Crystal, Symmetry, Method, Alloy formation enthalpy from the Pnma parent compounds Sb2S3 and Bi2S3 [meV/atom]
Bi5Sb3S12, "Pm, No. 6", HSE06+D3, 5.514